Calculated properties

formula; case; functional; remark; result
β-Si3N4(0001) with mixed OH/NH termination (6.0 and 6.0 groups per nm², respectively); "reaction Hacac → acac* + H* (by O-H scission, opening one of the surface's Si-N bonds; Hacac = acetylacetone (enol)), 10 Pa gas pressure, 1.50 nm² cell"; transition-state theory on ωB97M-V//r2SCAN+rVV10; "r2SCAN+rVV10 missed its lab check on sticking probabilities; the slab has a lower form; with estimated vibrations"; base-10 logarithm of the unimolecular rate constant from the adsorbed state in s⁻¹ at 250 °C -8.2
a-Al2O3 with a surface OH coverage of 7.2 per nm²; "reaction Mo(CO)6 → Mo(CO)5* + CO at a full inhibitor layer of pivalic acid (bound by tBuCOOH + OH* → C5H9O2* + H2O; 3.6 per nm²), 10 Pa gas pressure, 1.11 nm² cell"; transition-state theory on ωB97M-V//r2SCAN+rVV10; "not checked against measurements; from a constrained structure, not a true saddle; one patch of a glass that a learned potential made; the slab has a lower form; with estimated vibrations"; base-10 logarithm of the unimolecular rate constant from the adsorbed state in s⁻¹ at 250 °C -43.7
methylated amorphous SiO2 (a model of SiOCH), with 2.8 Si-CH3 and 1.4 OH per nm²; "reaction APTES → C9H22NO3Si* + H* (by N-H scission, opening one of the surface's Si-O bonds; APTES = (3-aminopropyl)triethoxysilane), 1.45 nm² cell, gas at 10 Pa"; transition-state theory on rev-vdW-DF2//r2SCAN+rVV10; "this method missed its lab check on sticking probabilities; one patch of a glass that a learned potential made; the slab may have a lower form; with estimated vibrations"; base-10 logarithm of the unimolecular rate constant from the adsorbed state in s⁻¹ at 250 °C -1.3
a-HfO2 with a surface OH coverage of 6.7 per nm²; "reaction O-[C4H12NSi]* + Hf(MeCp)2Me(OMe) → O-Hf(MeCp)2(OMe)* + [C4H12NSi]Me (Hf(MeCp)2Me(OMe) = methoxo(methyl)bis(methylcyclopentadienyl)hafnium) at a full inhibitor layer of bis(dimethylamino)dimethylsilane (bound by SiMe2(NMe2)2 + H* → SiC4H12N* + C2H7N; 1.7 per nm²), 10 Pa gas pressure, 1.19 nm² cell"; transition-state theory on ωB97M-V//r2SCAN+rVV10; "not checked against measurements; from a constrained structure, not a true saddle; one patch of a glass that a learned potential made; other bonds change too; with estimated vibrations"; base-10 logarithm of the unimolecular rate constant from the adsorbed state in s⁻¹ at 250 °C -27.5
hydroxylated monoclinic ZrO2(-111), with 4.5 bridging OH per nm²; "reaction O-H* + Ru(tmm)(CO)3 → O-Ru(CO)3(tmm·H)* (Ru(tmm)(CO)3 = tricarbonyl(trimethylenemethane)ruthenium) at a full inhibitor layer of acetic acid (bound by AcOH + OH* → C2H3O2* + H2O; 4.5 per nm²), less one molecule per cell,, 1.33 nm² cell, gas at 10 Pa"; transition-state theory on optB88-vdW//r2SCAN+rVV10; "not checked against measurements; with estimated vibrations"; base-10 logarithm of the unimolecular rate constant from the adsorbed state in s⁻¹ at 250 °C -4.7
clean (0001) surface of ruthenium; "reaction HfCp(NMe2)3 → Hf(C5H5)(NMe2)2* + NMe2* (HfCp(NMe2)3 = (cyclopentadienyl)tris(dimethylamido)hafnium) at a full inhibitor layer of C6H6 (bound by C6H6 → C6H6*; 2.5 per nm²), 10 Pa gas pressure, 1.57 nm² cell"; transition-state theory on rev-vdW-DF2//r2SCAN+rVV10; "not checked against measurements; includes a rearrangement of the surface; the inhibitors move aside, over an unknown barrier; with estimated vibrations"; base-10 logarithm of the unimolecular rate constant from the adsorbed state in s⁻¹ at 250 °C -15.9
clean (100)-oriented TiN surface; "reaction [C6H4N3]* + Ru(tmm)(CO)3 → [C6H4N3]Ru(tmm)(CO)2* + CO (Ru(tmm)(CO)3 = tricarbonyl(trimethylenemethane)ruthenium) at a full inhibitor layer of benzotriazole (bound by benzotriazole → C6H4N3* + ½ H2; 5.0 per nm²), 10 Pa gas pressure, 1.78 nm² cell"; transition-state theory on optB88-vdW//r2SCAN+rVV10; "not checked against measurements; from a constrained structure, not a true saddle; other bonds change too; with estimated vibrations"; base-10 logarithm of the unimolecular rate constant from the adsorbed state in s⁻¹ at 250 °C -48.3
bare W(110); "reaction [C2H3O2]* + MoOCl4 → Cl* + [C2H3O2]MoOCl3* at a full inhibitor layer of acetic acid (bound by AcOH → C2H3O2* + ½ H2; 7.4 per nm²), 1.48 nm² cell, gas at 10 Pa"; transition-state theory on optB88-vdW//r2SCAN+rVV10; "not checked against measurements; each molecule is taken to wait as the bound ion; from a constrained structure, not a true saddle; its electronic state is in doubt; the adsorbed precursor is ionized, so this holds only at about one per cell; with estimated vibrations"; base-10 logarithm of the unimolecular rate constant from the adsorbed state in s⁻¹ at 400 °C -21.1